Computed values

LDA predicts that rhombohedral MoAsBr in R3m (at 0.5 GPa) has a V/N of 19.1 Å3/atom.

MACE-MPA-0+D3(BJ) (machine-learned potential) gives orthorhombic Cs2PbO3 in Cmcm (+3% biaxial strain in the (001) plane, other dimensions held) a strain energy of 9.944 meV atom⁻¹ and an average in-plane normal stress (+ tensile, − compressive) of 2.101 GPa.

LDA predicts that cubic MoO3 has a G_VRH of 120.5 GPa, a Young's modulus (Voigt–Reuss–Hill average) of 309.4 GPa, a stiffness matrix element C11 of 609.0 GPa, a stiffness matrix element C12 of 52.56 GPa, a stiffness matrix element C44 of 63.41 GPa and a Poisson's ratio (Voigt–Reuss–Hill average) of 0.283.

PET-MAD-S 1.6+D3(BJ) (machine-learned potential) predicts that tetragonal BaBiS2F in P4/nmm (remark: without LO-TO splitting) has a highest phonon wavenumber at q = 0 (without LO–TO splitting) of 377 cm-1.